At the RPBE on rescaled r2SCAN geometries level, Cl trapped at a vacancy of Ni in Ni2Si (Pnma) (the lowest of the inequivalent Ni sites, Cl next to 8 Ni, one Si atom moved from its own site to a site of Ni) (remark: not checked against measurements; the small cell strains the interstitial, raising its energy; includes the vacancy's move to another kind of site) shows an Eb of interstitial Cl to the vacancy (no ZPE, Eb > 0 for attraction) of 1.96 eV and a trapping energy of interstitial chlorine at the vacancy (positive if trapping is favourable, including r2SCAN zero-point energy) of 1.97 eV.